C4H8Cl2N8Zn (space group P21/c, No. 14), at 6 GPa
functional: PBEsol+D3
effective mass of electrons: 1.87 m_0

PbCs2Te2 (space group Ibam, No. 72), under biaxial strain of +2.4% in the (001) plane, other dimensions fixed
functional: r2SCAN meta-GGA
remark: doubtful
effective mass of electrons: 1.35 m_0

AlGa2ScN4 (space group Pm, No. 6), +2.25% shear, axes [100] and [010]
functional: DFT-LDA
effective mass of electrons: 0.28 m_0

GaSc4YN6 (space group P3m1, No. 156)
functional: r2SCAN meta-GGA
effective mass of electrons: 0.32 m_0

SnSSe (space group P63mc, No. 186)
functional: DFT-LDA
effective mass of electrons: 0.30 m_0

LiAl2TaO6 (space group R-3)
functional: GGA-PBEsol
effective mass of electrons: 1.50 m_0

CdNaAsO4 (space group I-4, No. 82), with the lattice vectors of NaZnAsO4
functional: DFT-LDA
effective mass of electrons: 0.39 m_0

Cs2SiS3 (space group C2/m, No. 12), +2% [100] uniaxial strain
functional: HSE06 hybrid DFT
effective mass of electrons: 1.30 m_0

Cs3AuGe4 (space group Pmmn), -1% uniaxial strain along [010]
functional: DFT-LDA
effective mass of electrons: 0.71 m_0

scotlandite (PbSO3)
functional: r2SCAN meta-GGA
effective mass of electrons: 0.69 m_0

MgLi2GeTe4 (space group I-4, No. 82)
functional: HSE06 hybrid DFT
remark: doubtful
effective mass of electrons: 0.53 m_0

C4H4GaI3N2 (space group P-1, No. 2), -0.8% (001) biaxial strain
functional: r2SCAN+D3(BJ)
remark: doubtful
effective mass of electrons: 5.58 m_0

Rb3CsP2I10 (space group Pmm2, No. 25)
functional: GGA-PBEsol
remark: doubtful
effective mass of electrons: 0.50 m_0

BaPbSc4O8 (space group Pm)
functional: GGA-PBEsol
effective mass of electrons: 1.77 m_0

Na2ScBiSe2S2 (space group P2/m), +1.5% biaxial strain in the (001) plane
functional: r2SCAN meta-GGA
remark: doubtful
effective mass of electrons: 0.84 m_0

YH3 (space group Pmmn, No. 59)
functional: HLE17
effective mass of electrons: 0.56 m_0

TiZnCu2S4 (space group I-4, No. 82)
functional: r2SCAN+D3(BJ)
effective mass of electrons: 0.80 m_0

CsLi2Cl3 (space group P-4m2)
functional: r2SCAN meta-GGA
remark: doubtful: two programs disagree under PBEsol
effective mass of electrons: 0.70 m_0

C16H4F6P2O2 (space group P-1, No. 2)
functional: r2SCAN+D3(BJ)
effective mass of electrons: 3.30 m_0

WTl3O3F3 (space group R3, No. 146), at 8 GPa
functional: TASK
remark: doubtful
effective mass of electrons: 1.40 m_0

Ti3ZrO8 (space group Pm, No. 6), +2.4% [010] uniaxial strain, lateral dimensions fixed
functional: GGA-PBEsol
remark: doubtful
effective mass of electrons: 3.12 m_0

Zn2GeSiP4 (space group I-4, No. 82)
functional: HSE06 hybrid DFT
effective mass of electrons: 0.55 m_0

TaAg2LiSe4 (space group I-4, No. 82)
functional: r2SCAN meta-GGA
remark: doubtful
effective mass of electrons: 0.80 m_0

Bi2Mg4O (space group I4/mmm, No. 139)
functional: r2SCAN meta-GGA
remark: doubtful: the gap is so narrow that the bands may be inverted
effective mass of electrons: 0.23 m_0

In2Zn5S8 (space group I-4m2, No. 119), +1.6% [110] uniaxial strain, lateral dimensions fixed
functional: GGA-PBEsol
effective mass of electrons: 0.16 m_0

B7As3Sb4 (space group R3), -3.6% biaxial strain in the (0001) plane
functional: mTASK
effective mass of electrons: 0.30 m_0

Al3In3As4P2 (space group Cm, No. 8)
functional: r2SCAN meta-GGA
effective mass of electrons: 0.13 m_0

Ag2AlGaTe4 (space group Pc)
functional: GGA-PBEsol
effective mass of electrons: 0.07 m_0

LaScAl2O6 (space group Imm2), -0.8% biaxial strain in the (001) plane
functional: vdW-DF
effective mass of electrons: 1.74 m_0

Mg2C (space group Fm-3m, No. 225), -0.75% (001) biaxial strain
functional: TASK
remark: doubtful
effective mass of electrons: 0.25 m_0

Cd4STe3 (space group P-43m, No. 215), with the lattice vectors of Hg4STe3
functional: GGA-PBEsol
effective mass of electrons: 0.05 m_0

CCl2F2 (space group Fdd2)
functional: PBEsol+D3
effective mass of electrons: 4.03 m_0